Computed values

optB86b-vdW predicts that a sheet of Hf2TaSe6 has a work function Φ of 5.12 eV.

WC predicts that As substituting for Au in Ba2AuS3 (C2/m) (1 in 5) (remark: doubtful: it includes the strain energy of another functional's geometry) has an energy of substitution of 0.20 eV.

HISS gives the (101̄0) surface of Cr₂Al (P3̄m1, trigonal) (d_slab = 14.1 Å) a near-Fermi-level density of states (DOS, window half-width ≈ 0.2 eV) of 0.469 states/eV per atom.

DFT-HSE06 predicts that Ge₂BiSb₃Te₈ (Cm, monoclinic) (remark: doubtful: it includes the strain energy of another functional's geometry) has a mixing energy relative to GeSb₂Te₄ and GeBi₂Te₄ in the R3m structure of 0.760 meV per atom.

DFT-HSE06 gives P substituting for S (site 4 of 4) in a sheet of Hf3TiS4Se4 (1 in 12) (remark: doubtful) a work function Φ of 6.44 eV.

PBEsol+D3 gives monoclinic distrontium silicate (remark: doubtful: it includes the strain energy of another functional's geometry) a formation energy from the elements of -3.26 eV per atom. When it is measured, the formation enthalpy is -2329 kJ/mol (monoclinic).

DFT-r2SCAN predicts that neutral Oᵢ in double perovskite Ca₂MnWO₆ (40 atoms per supercell) (remark: not the ground state) has a maximum displacement of a host atom from its unrelaxed position of 1.477 angstrom.

DFT-PBEsol gives neutral Al(Ni) in Ni₂Cu₅Al (Pbam, orthorhombic) (32 atoms per supercell) a near-Fermi-level density of states (DOS, window half-width ≈ 0.4 eV) of 0.375 states/eV per atom.

DFT-r2SCAN gives the (110) surface of CoNi₂Cu (P4/mmm, tetragonal) (d_slab = 5.2 Å) a work function Φ of 4.76 eV.

HSEsol gives the (111) surface of CuSn2 (Fm-3m) (18.5 Å film) a calculated bandgap of 0.00 eV.

DFT-PBEsol gives Sc₂Fe₃Ir (R3̄m, rhombohedral) a near-Fermi-level density of states (DOS, window half-width ≈ 0.4 eV) of 0.911 states/eV per atom, a spin polarization ratio near the Fermi energy of -12.52 % and a largest local spin magnetic moment μ_spin of 1.804 μB.

DFT-PBEsol gives As(Hg) in HgTe (mercury(II) telluride) (P3₂21, trigonal) (1-in-12 replacement) an energy of substitution of 0.92 eV.

DSH gives Rb₂VMnF₆ (Fm3̄m, cubic) a calculated maximum gap around the Fermi energy of 5.899 eV, a calculated E_LUMO − E_HOMO of 5.899 eV and a largest local spin magnetic moment μ_spin of 4.710 μB.

DFT-PBEsol gives Ti(Nb) in ordered Ta₀.₅Nb₀.₅W (P4/mmm, tetragonal) (1-in-8 replacement) a near-Fermi-level density of states (DOS, window half-width ≈ 0.4 eV) of 0.778 states/eV per atom.

DFT (LDA) gives Pt substituting for V in V (Im-3m) (3.12% Pt) a near-Fermi-level density of states (DOS, window half-width ≈ 0.4 eV) of 1.388 states/eV per atom.

DFT-r2SCAN predicts that the (100) surface of AuCu₂In₄ (C2/m, monoclinic) (d_slab = 3.6 Å) has a near-Fermi-level density of states (DOS, window half-width ≈ 0.2 eV) of 0.519 states/eV per atom.